1. amorphous InGaZnO4 (cooled at 270 K/ps), O atom (bonded to 1 In and 2 Ga; 2.69 Å from the defect) at an O vacancy holding two H (charge +2; as one H on metal and a hydroxyl; the missing O was bonded to 1 In, 1 Ga and 2 Zn; nearest metals Ga at 1.8 Å, In at 2.1 Å, Zn at 2.4 Å, Zn at 2.5 Å and In at 3.5 Å): r²SCAN (remark: not checked against measurements; a learned potential made the glass; without the cell's charged background, about 0.2 eV higher per unit of positive charge; with the core hole its sign may differ) ΔE_B(O 1s, initial state) with respect to the pristine-film O average 0.60 eV, initial-state O 1s core-level shift (CLS) from the same atom's binding energy in the pristine structure 0.19 eV
2. amorphous indium gallium zinc oxide with an atomic ratio of In:Ga:Zn = 2:1:1, O atom (bonded to 2 In, 1 Ga and 1 Zn; 3.36 Å from the defect) at an O vacancy (charge 0; the missing O was bonded to 1 In, 1 Ga and 1 Zn; nearest metals Ga at 1.4 Å, In at 1.8 Å, Zn at 2.0 Å, In at 3.6 Å and In at 3.8 Å): r²SCAN (remark: not checked against measurements; a learned potential made the glass; with the core hole its sign may differ) ΔE_B(O 1s, initial state) with respect to the pristine-film O average -0.10 eV, initial-state O 1s core-level shift (CLS) from the same atom's binding energy in the pristine structure 0.13 eV
3. amorphous In-Ga-Zn oxide (In:Ga:Zn = 4:2:3), O atom (bonded to 2 In and 1 Ga; 3.27 Å from the defect) at an O vacancy holding two H (charge 0; as two H on metals; the missing O was bonded to 4 In; nearest metals In at 2.1 Å, In at 2.2 Å, In at 2.6 Å, In at 2.6 Å and In at 3.3 Å): r²SCAN (remark: not checked against measurements; a learned potential made the glass; with the core hole its sign may differ) ΔE_B(O 1s, initial state) with respect to the pristine-film O average -0.20 eV, initial-state O 1s core-level shift (CLS) from the same atom's binding energy in the pristine structure 0.16 eV
4. amorphous indium gallium zinc oxide with an atomic ratio of In:Ga:Zn = 2:2:1, O atom (bonded to 3 Ga; 2.34 Å from the defect) at interstitial H (charge -1; as a hydroxyl; nearest metals Zn at 2.5 Å, Ga at 2.5 Å, In at 2.7 Å, Ga at 2.8 Å and Ga at 2.8 Å): r²SCAN (remark: not checked against measurements; a learned potential made the glass; metals trap two of the electrons, and in HSE06 such forms are almost never as stable as charge +1; without the cell's charged background, about 0.2 eV higher per unit of positive charge; with the core hole its sign may differ) ΔE_B(O 1s, initial state) with respect to the pristine-film O average 0.81 eV, initial-state O 1s core-level shift (CLS) from the same atom's binding energy in the pristine structure 0.04 eV
5. amorphous indium gallium zinc oxide with an atomic ratio of In:Ga:Zn = 2:1:2, O atom (bonded to 1 In and 2 Ga; to 2 In and 2 Ga without the defect; 3.85 Å from the defect) at interstitial H (charge -1; as a hydroxyl; nearest metals Zn at 2.3 Å, In at 2.5 Å, Zn at 2.5 Å, In at 2.6 Å and Ga at 2.7 Å): r²SCAN (remark: not checked against measurements; a learned potential made the glass; it may ionize in a larger cell; metals trap two of the electrons, and in HSE06 such forms are almost never as stable as charge +1; includes a lasting rearrangement of the glass; without the cell's charged background, about 0.2 eV higher per unit of positive charge; with the core hole its sign may differ) ΔE_B(O 1s, initial state) with respect to the pristine-film O average -0.44 eV, initial-state O 1s core-level shift (CLS) from the same atom's binding energy in the pristine structure -0.19 eV
6. amorphous indium gallium zinc oxide with an atomic ratio of In:Ga:Zn = 1:2:1, O atom (bonded to 1 In and 3 Ga; 2.83 Å from the defect) at an O vacancy holding one H (charge +1; as H on metal; the missing O was bonded to 1 In and 2 Ga; nearest metals Ga at 1.8 Å, In at 1.9 Å, Ga at 2.2 Å, Ga at 3.6 Å and Ga at 3.7 Å): r²SCAN (remark: not checked against measurements; a learned potential made the glass; includes a lasting rearrangement of the glass; without the cell's charged background, about 0.2 eV higher per unit of positive charge; with the core hole its sign may differ) ΔE_B(O 1s, initial state) with respect to the pristine-film O average -0.10 eV, initial-state O 1s core-level shift (CLS) from the same atom's binding energy in the pristine structure -0.06 eV
7. amorphous indium gallium zinc oxide with an atomic ratio of In:Ga:Zn = 5:1:3, O atom (bonded to 4 In; 3.89 Å from the defect) at an O vacancy (charge 0; the missing O was bonded to 3 In and 1 Zn; nearest metals In at 1.7 Å, In at 1.9 Å, Zn at 2.2 Å, In at 2.7 Å and In at 3.5 Å): r²SCAN (remark: not checked against measurements; a learned potential made the glass; with the core hole its sign may differ) ΔE_B(O 1s, initial state) with respect to the pristine-film O average 0.52 eV, initial-state O 1s core-level shift (CLS) from the same atom's binding energy in the pristine structure 0.00 eV
8. amorphous ternary oxide containing indium and zinc in a mole ratio of 1 to 5, O atom (bonded to 3 Zn; to 4 Zn without the defect; 3.42 Å from the defect) at interstitial H (charge -1; as H on metal; nearest metals Zn at 1.7 Å, Zn at 1.9 Å, In at 2.5 Å, Zn at 2.6 Å and Zn at 2.7 Å): r²SCAN (remark: not checked against measurements; a learned potential made the glass; usually not the lowest form at this charge; without the cell's charged background, about 0.2 eV higher per unit of positive charge; with the core hole its sign may differ) ΔE_B(O 1s, initial state) with respect to the pristine-film O average -0.78 eV, initial-state O 1s core-level shift (CLS) from the same atom's binding energy in the pristine structure -0.27 eV
9. Ga2O3 (amorphous), O atom (bonded to 3 Ga; 2.51 Å from the defect) at an O vacancy holding two H (charge 0; as two H on metals; the missing O was bonded to 3 Ga; nearest metals Ga at 1.6 Å, Ga at 1.8 Å, Ga at 2.7 Å, Ga at 2.8 Å and Ga at 3.4 Å): r²SCAN (remark: not checked against measurements; a learned potential made the glass; with the core hole its sign may differ) ΔE_B(O 1s, initial state) with respect to the pristine-film O average 0.43 eV, initial-state O 1s core-level shift (CLS) from the same atom's binding energy in the pristine structure 0.09 eV
10. amorphous indium gallium zinc oxide with an atomic ratio of In:Ga:Zn = 1:3:6, O atom (bonded to 1 Ga and 3 Zn; 3.18 Å from the defect) at interstitial H (charge -1; as a hydroxyl; nearest metals Ga at 2.4 Å, Zn at 2.5 Å, Zn at 2.6 Å, Zn at 2.7 Å and Ga at 2.9 Å): r²SCAN (remark: not checked against measurements; a learned potential made the glass; metals trap two of the electrons, and in HSE06 such forms are almost never as stable as charge +1; includes a lasting rearrangement of the glass; without the cell's charged background, about 0.2 eV higher per unit of positive charge; with the core hole its sign may differ) ΔE_B(O 1s, initial state) with respect to the pristine-film O average 0.24 eV, initial-state O 1s core-level shift (CLS) from the same atom's binding energy in the pristine structure 0.25 eV
11. amorphous ternary oxide containing indium and gallium in a mole ratio of 1 to 2, O atom (bonded to 1 In and 2 Ga; 2.56 Å from the defect) at an O vacancy (charge +2; the missing O was bonded to 1 In and 2 Ga; nearest metals Ga at 1.8 Å, Ga at 2.2 Å, In at 2.7 Å, Ga at 3.5 Å and Ga at 3.5 Å): r²SCAN (remark: not checked against measurements; a learned potential made the glass; includes a lasting rearrangement of the glass; without the cell's charged background, about 0.2 eV higher per unit of positive charge; with the core hole its sign may differ) ΔE_B(O 1s, initial state) with respect to the pristine-film O average 0.15 eV, initial-state O 1s core-level shift (CLS) from the same atom's binding energy in the pristine structure -0.17 eV
12. amorphous indium gallium zinc oxide with an atomic ratio of In:Ga:Zn = 5:1:6, O atom (bonded to 2 In and 2 Zn; 3.64 Å from the defect) (the higher in shift of 2 such) at an O vacancy holding one H (charge -1; as H on metal; the missing O was bonded to 1 In, 1 Ga and 1 Zn; nearest metals In at 1.7 Å, In at 2.0 Å, In at 2.3 Å, Zn at 2.3 Å and Zn at 3.7 Å): r²SCAN (remark: not checked against measurements; a learned potential made the glass; the structure isn't a minimum in HSE06; metals trap two of the electrons, and in HSE06 such forms are almost never as stable as charge +1; without the cell's charged background, about 0.2 eV higher per unit of positive charge; with the core hole its sign may differ) ΔE_B(O 1s, initial state) with respect to the pristine-film O average 0.54 eV, initial-state O 1s core-level shift (CLS) from the same atom's binding energy in the pristine structure 0.14 eV
13. amorphous indium gallium zinc oxide with an atomic ratio of In:Ga:Zn = 2:1:3, O atom (bonded to 1 Ga and 2 Zn; 2.39 Å from the defect) at an O vacancy (charge 0; the missing O was bonded to 2 In, 1 Ga and 1 Zn; nearest metals Ga at 1.7 Å, In at 2.1 Å, In at 2.4 Å, Zn at 2.7 Å and Zn at 2.9 Å): r²SCAN (remark: not checked against measurements; a learned potential made the glass; it may ionize in a larger cell; with the core hole its sign may differ) ΔE_B(O 1s, initial state) with respect to the pristine-film O average -1.13 eV, initial-state O 1s core-level shift (CLS) from the same atom's binding energy in the pristine structure 0.17 eV
14. amorphous In-Zn oxide (In:Zn = 1:1), O atom (bonded to 4 In; 3.49 Å from the defect) at interstitial H (charge -1; as H on metal; nearest metals In at 1.8 Å, Zn at 2.3 Å, Zn at 2.6 Å, Zn at 2.7 Å and In at 3.2 Å): r²SCAN (remark: not checked against measurements; a learned potential made the glass; usually not the lowest form at this charge; without the cell's charged background, about 0.2 eV higher per unit of positive charge; with the core hole its sign may differ) ΔE_B(O 1s, initial state) with respect to the pristine-film O average -0.04 eV, initial-state O 1s core-level shift (CLS) from the same atom's binding energy in the pristine structure -0.09 eV
15. amorphous In-Ga-Zn oxide (In:Ga:Zn = 1:3:2), O atom (bonded to 2 Ga and 1 Zn; 3.16 Å from the defect) at an O vacancy (charge +2; the missing O was bonded to 2 Ga and 1 Zn; nearest metals Ga at 2.3 Å, Zn at 2.7 Å, Ga at 3.2 Å, Ga at 3.4 Å and Zn at 3.5 Å): r²SCAN (remark: not checked against measurements; a learned potential made the glass; without the cell's charged background, about 0.2 eV higher per unit of positive charge; with the core hole its sign may differ) ΔE_B(O 1s, initial state) with respect to the pristine-film O average 0.34 eV, initial-state O 1s core-level shift (CLS) from the same atom's binding energy in the pristine structure 0.12 eV
16. amorphous ternary oxide containing gallium and zinc in a mole ratio of 1 to 5, O atom (bonded to 4 Zn; 3.24 Å from the defect) at interstitial H (charge -1; as a hydroxyl; nearest metals Zn at 2.5 Å, Zn at 2.5 Å, Zn at 2.6 Å, Zn at 2.6 Å and Zn at 3.1 Å): r²SCAN (remark: not checked against measurements; a learned potential made the glass; metals trap two of the electrons, and in HSE06 such forms are almost never as stable as charge +1; includes a lasting rearrangement of the glass; without the cell's charged background, about 0.2 eV higher per unit of positive charge; with the core hole its sign may differ) ΔE_B(O 1s, initial state) with respect to the pristine-film O average 0.25 eV, initial-state O 1s core-level shift (CLS) from the same atom's binding energy in the pristine structure 0.15 eV